Q: What does GGA-PBEsol give for FeRuBi2O6 in Cm?
A: The enthalpy of formation is -1.08 eV per atom.

Task: estimate the r²SCAN result for MnRhAs in P-62m (spins up-up-down).
Answer: computed VBM–CBM gap 0.00 eV